We ran HSE06 ΔSCF on a Si atom (bonded to 4 O at 1.59 to 1.63 Å; 3.4 Å from the defect's centre; 2.5 Å into the amorphous SiO2 from the interface) at interstitial H (charge -1; 0.1 Å into the Si from the interface) in a stack of SiO2-covered Si(110) (remark: atoms' shifts narrowly missed their lab check; one small model of the interface; the frozen core made Si's shifts 12% too large in test molecules; includes this model's interface dipole) and found that its ΔBE(Si 2p) vs. the interior mean of defect-free Si is 2.67 eV.